Computed values

[r2SCAN] Al4TiV2 (I4/mmm): quadrupole coupling size (V) = 7.89 MHz, highest NQR line (V) = 1.69 MHz, field gradient Vzz (Al) = -2.91 ×10²¹ V/m², field gradient's asymmetry (Al) = 0.25, quadrupole coupling size (Al) = 10.3 MHz, highest NQR line (Al) = 3.06 MHz
[r²SCAN+rVV10] BrH6N2Rb (C2/c): quadrupole coupling size (N) = 3.65 MHz, highest NQR line (N) = 2.79 MHz, field gradient Vzz (Br) = -3.52 ×10²¹ V/m², field gradient's asymmetry (Br) = 0.40, quadrupole coupling size (Br) = 26.3 MHz, highest NQR line (Br) = 13.5 MHz
[r2SCAN] Ni9SrZn4 (I4/mcm): quadrupole coupling size (Zn) = 11.0 MHz, highest NQR line (Zn) = 3.25 MHz
[r²SCAN+rVV10] BiI6KNa2 (C2): quadrupole coupling size (Bi) = 62.3 MHz, highest NQR line (Bi) = 10.4 MHz
[r2SCAN] N2SSr4 (Cmcm): quadrupole coupling size (S) = 4.47 MHz, highest NQR line (S) = 2.40 MHz
[r2SCAN] Cu2RuTi3 (P4/mmm): quadrupole coupling size (Cu) = 0.578 MHz, highest NQR line (Cu) = 0.289 MHz
[r2SCAN] GeHfIr (Pnma): quadrupole coupling size (Ge) = 2.57 MHz, highest NQR line (Ge) = 0.410 MHz
[r²SCAN+U] GeNaO5W (C2/c): quadrupole coupling size (Ge) = 10.2 MHz, highest NQR line (Ge) = 1.69 MHz, field gradient Vzz (W) = -27.3 ×10²¹ V/m², field gradient's asymmetry (W) = 0.63
[r2SCAN] Al3Cu2Ru (P4/mmm): quadrupole coupling size (Cu) = 17.7 MHz, highest NQR line (Cu) = 8.85 MHz
[r2SCAN] CsMg2P3Zn2 (Pmmm): quadrupole coupling size (Mg) = 6.36 MHz, highest NQR line (Mg) = 1.81 MHz, field gradient Vzz (Zn) = -8.56 ×10²¹ V/m², field gradient's asymmetry (Zn) = 0.21, quadrupole coupling size (Zn) = 25.3 MHz, highest NQR line (Zn) = 7.51 MHz
[r2SCAN] BaCuLaS3 (Pnma): quadrupole coupling size (La) = 18.3 MHz, highest NQR line (La) = 3.68 MHz, field gradient Vzz (Cu) = 3.23 ×10²¹ V/m², field gradient's asymmetry (Cu) = 0.03, quadrupole coupling size (Cu) = 17.2 MHz, highest NQR line (Cu) = 8.59 MHz
[r2SCAN] SrCrRhP2 (I-4m2): quadrupole coupling size (Cr) = 7.23 MHz, highest NQR line (Cr) = 3.62 MHz, field gradient Vzz (Rh) = 3.32 ×10²¹ V/m², field gradient's asymmetry (Rh) = 0.00, field gradient Vzz (P) = -2.48 ×10²¹ V/m², field gradient's asymmetry (P) = 0.99
[r2SCAN] Ti2NbSi (Cmcm): quadrupole coupling size (Nb) = 52.1 MHz, highest NQR line (Nb) = 8.09 MHz, field gradient Vzz (Si) = -1.09 ×10²¹ V/m², field gradient's asymmetry (Si) = 0.62
[r²SCAN+U+rVV10] CuMn2O6 (P-31m): quadrupole coupling size (Mn) = 21.3 MHz, highest NQR line (Mn) = 6.40 MHz, field gradient Vzz (O) = -0.83 ×10²¹ V/m², field gradient's asymmetry (O) = 0.05, quadrupole coupling size (O) = 0.513 MHz, highest NQR line (O) = 0.154 MHz
[r2SCAN] Mg2PdZr (Cmcm): quadrupole coupling size (Zr) = 32.2 MHz, highest NQR line (Zr) = 8.92 MHz, field gradient Vzz (Pd) = -6.71 ×10²¹ V/m², field gradient's asymmetry (Pd) = 0.83, quadrupole coupling size (Pd) = 107 MHz, highest NQR line (Pd) = 29.1 MHz
[r2SCAN] NbSi2Zr (Pmc2_1): quadrupole coupling size (Nb) = 27.8 MHz, highest NQR line (Nb) = 4.56 MHz
[r2SCAN] lithium hexafluorohafnate (Li2HfF6) (P-31m): quadrupole coupling size (Hf) = 407 MHz, highest NQR line (Hf) = 87.2 MHz, field gradient Vzz (F) = 4.33 ×10²¹ V/m², field gradient's asymmetry (F) = 0.49
[r²SCAN+rVV10] ZnMnTeSe (R3m): quadrupole coupling size (Mn) = 7.97 MHz, highest NQR line (Mn) = 2.37 MHz, field gradient Vzz (Te) = -4.74 ×10²¹ V/m², field gradient's asymmetry (Te) = 0.17, field gradient Vzz (Se) = 3.77 ×10²¹ V/m², field gradient's asymmetry (Se) = 0.08
[r2SCAN] CoNi14V (Amm2): quadrupole coupling size (Co) = 9.51 MHz, highest NQR line (Co) = 1.85 MHz
[r2SCAN] GeNb2 (I4/mcm): quadrupole coupling size (Ge) = 61.9 MHz, highest NQR line (Ge) = 10.3 MHz
[r2SCAN] Mg2GaVO6 (R3): quadrupole coupling size (V) = 3.99 MHz, highest NQR line (V) = 0.856 MHz
[r²SCAN+rVV10] BaSrMgS3 (Pnma): quadrupole coupling size (Sr) = 22.6 MHz, highest NQR line (Sr) = 3.47 MHz, field gradient Vzz (Mg) = 0.47 ×10²¹ V/m², field gradient's asymmetry (Mg) = 0.09, quadrupole coupling size (Mg) = 2.26 MHz, highest NQR line (Mg) = 0.677 MHz
[r²SCAN+rVV10] CsLaTe3Zn (Cmcm): quadrupole coupling size (La) = 17.3 MHz, highest NQR line (La) = 3.70 MHz, field gradient Vzz (Zn) = -3.46 ×10²¹ V/m², field gradient's asymmetry (Zn) = 0.32, quadrupole coupling size (Zn) = 10.2 MHz, highest NQR line (Zn) = 3.00 MHz
[r2SCAN] Lu2OsPd (P4/mmm): quadrupole coupling size (Pd) = 106 MHz, highest NQR line (Pd) = 31.9 MHz
[r²SCAN+rVV10] Cs2La2CeSe6 (C2/m): quadrupole coupling size (La) = 28.6 MHz, highest NQR line (La) = 6.12 MHz, field gradient Vzz (Ce) = 4.95 ×10²¹ V/m², field gradient's asymmetry (Ce) = 0.15
[r²SCAN+rVV10] Cl6KRb2Sb (P2_1/c): quadrupole coupling size (K) = 0.827 MHz, highest NQR line (K) = 0.422 MHz, field gradient Vzz (Sb) = 1.02 ×10²¹ V/m², field gradient's asymmetry (Sb) = 0.71, quadrupole coupling size (Sb) = 13.3 MHz, highest NQR line (Sb) = 3.70 MHz
[r²SCAN+rVV10] Cs2Sc2Te6U (C2/m): quadrupole coupling size (Sc) = 1.79 MHz, highest NQR line (Sc) = 0.381 MHz
[r2SCAN] Ni5ZnGa2 (Cmmm): quadrupole coupling size (Ga) = 3.21 MHz, highest NQR line (Ga) = 1.61 MHz
[r²SCAN+rVV10] ordered Sr0.5Ca0.5Se (P4/mmm): quadrupole coupling size (Ca) = 0.058 MHz, highest NQR line (Ca) = 0.012 MHz
[r2SCAN] LaAg8Al4 (I4/mmm): quadrupole coupling size (Al) = 2.94 MHz, highest NQR line (Al) = 0.792 MHz
[r2SCAN] CuHfIn2 (P4/mmm): quadrupole coupling size (Cu) = 11.7 MHz, highest NQR line (Cu) = 5.84 MHz, field gradient Vzz (In) = 15.3 ×10²¹ V/m², field gradient's asymmetry (In) = 0.30, quadrupole coupling size (In) = 285 MHz, highest NQR line (In) = 47.1 MHz
[r²SCAN+rVV10] BrCeClH (P6_3mc): quadrupole coupling size (Br) = 16.5 MHz, highest NQR line (Br) = 8.27 MHz, field gradient Vzz (Cl) = -0.24 ×10²¹ V/m², field gradient's asymmetry (Cl) = 0.18, quadrupole coupling size (Cl) = 0.475 MHz, highest NQR line (Cl) = 0.239 MHz